Simulation summary

When N_C (3-fold site) in TiAl3C3 (No. 194) (substitution level 1/18) is calculated with DFT-PBE, the substitution energy is -1.33 eV.

We ran PBE+D3(BJ) on Bi_Sn in SnGe2O6 (No. 15) (substitution level 1/4) (remark: doubtful: it includes the strain energy of another functional's geometry) and found that its substitution energy is 2.36 eV.

When Co_Ru in ThRu2 (No. 141) (+1% (001) epitaxial strain, dopant fraction 1/16) is calculated with MACE-MPA-0 (machine-learned potential), the substitution energy is 0.01 eV.

We ran PET-OMAD-S (machine-learned potential) on B substituting for Ge in Si4GeC3 (P-43m) (1 in 4) and found that its substitution energy is -2.05 eV.

When Sn_Sb in CaZn2Sb2 (No. 164) (substitution level 1/12) is calculated with MACE-MPA-0 (machine-learned potential), the substitution energy is 0.77 eV.

When Mn_Al (site 2 of 2) in InGa3Al2N6 (No. 156) (substitution level 1/6) is calculated with DFT-PBEsol, the substitution energy is 3.45 eV.

When Al_Ni (next to 12 Ni) in CuNi7 (No. 225) (substitution level 1/28) is calculated with DFT-PBEsol, the substitution energy is -1.56 eV.

We ran DFT-r2SCAN on Pb_Ag in AgAlSe2 (No. 24) (-1.5% (100) epitaxial strain, dopant fraction 1/8) and found that its substitution energy is 1.75 eV.

When In_Si in GeSiO4 (No. 65) (substitution level 1/4) is calculated with PET-OMAD-S (machine-learned potential), the substitution energy is 6.29 eV.

We ran DFT-PBEsol on B_Al in CoNi3Al4 (No. 229) (substitution level 1/16) and found that its substitution energy is 2.13 eV.

We ran PET-OMat-S (machine-learned potential) on In substituting for Si (next to 4 Si) in Si5C3 (P-43m) (1 in 20) and found that its substitution energy is 4.04 eV.

When Ta_Ti (site 3 of 4) in TiSiC2 (No. 156) (substitution level 1/12) is calculated with DFT-PBE (remark: doubtful: it includes the strain energy of another functional's geometry), the substitution energy is 0.80 eV.

When As substituting for Si (next to 4 Ni) in CoNi3Si8 (Pmmm) (1 in 16) is calculated with DFT-PBE (remark: doubtful: it includes the strain energy of another functional's geometry), the substitution energy is 0.90 eV.

We ran DFT-PBE on In substituting for Sn in SnSi2O6 (C2) (1 in 4) (remark: doubtful: it includes the strain energy of another functional's geometry) and found that its substitution energy is 2.26 eV.

When Sn_As in B3P2As (No. 44) (substitution level 1/5) is calculated with DFT-r2SCAN, the substitution energy is 2.64 eV.

When Zr substituting for In (site 2 of 3) in GaIn3O6 (R3) (1 in 12) is calculated with PET-OMat-S (machine-learned potential), the substitution energy is -4.69 eV.

We ran PET-OMat-S (machine-learned potential) on Li_Ni in B2 NiAl (substitution level 1/16) and found that its substitution energy is 0.83 eV.

We ran PBE+D3(BJ) on O_N in In2NAs (No. 160) (at a (0001) biaxial strain of -2% (ordered structure's axes), site fraction 1/7) (remark: doubtful: it includes the strain energy of another functional's geometry) and found that its substitution energy is -2.31 eV.

When Bi substituting for Zr in ZrPtS4 (P3m1) (1 in 4) is calculated with PET-OMat-S+D3(BJ) (machine-learned potential), the substitution energy is 4.71 eV.

We ran PET-OMat-S (machine-learned potential) on In_Cd (site 2 of 3) in MgCd3Te4 (No. 160) (substitution level 1/12) and found that its substitution energy is 0.50 eV.

When Al_Si in MgHfSi2O7 (No. 5) (substitution level 1/6) is calculated with DFT-r2SCAN (remark: doubtful: it includes the strain energy of another functional's geometry), the substitution energy is 2.46 eV.

We ran DFT-r2SCAN on As_Se in zinc blende HgSe (substitution level 1/16) and found that its substitution energy is 1.18 eV.

We ran LAK on Sb substituting for Ge (site 6 of 9) in Ge3Si (P3m1) (1 in 27) (remark: doubtful: it includes the strain energy of another functional's geometry) and found that its substitution energy is 1.08 eV.

We ran DFT (LDA) on As substituting for C (next to 1 Hf and 3 Si) in HfSiC2 (R3m) (1 in 14) and found that its substitution energy is -0.49 eV.

We ran PET-OMat-S (machine-learned potential) on B_Si (site 1 of 3) in Ge3Si3N8 (No. 6) (substitution level 1/6) and found that its substitution energy is 2.77 eV.

When O_N (site 2 of 6) in ScAlN2 (No. 156) (substitution level 1/18) is calculated with DFT-PBEsol, the substitution energy is -2.10 eV.

When Si_N (site 3 of 4) in In3AlN4 (No. 8) (substitution level 1/16) is calculated with DFT-PBEsol, the substitution energy is 3.87 eV.

When In_Si (site 2 of 2) in Si3CO8 (No. 5) (substitution level 1/12) is calculated with PBE+D3(BJ) (remark: doubtful: it includes the strain energy of another functional's geometry), the substitution energy is 6.17 eV.

When V substituting for Hf in rock-salt HfC (Fm-3m) (1 in 16) is calculated with DFT-r2SCAN (remark: doubtful), the substitution energy is 2.06 eV.

We ran DFT-r2SCAN on Sn_Ge in diamond-cubic Ge (substitution level 1/32) and found that its substitution energy is 0.26 eV.

We ran PBEsol+D3 on Si_As (site 3 of 4) in Ga5AlAs6 (No. 146) (substitution level 1/12) (remark: doubtful: it includes the strain energy of another functional's geometry) and found that its substitution energy is 1.46 eV.

When N_O (site 1 of 4) in BaSrTi2O6 (No. 38) (substitution level 1/18) is calculated with SevenNet-l3i5 (machine-learned potential), the substitution energy is 4.95 eV.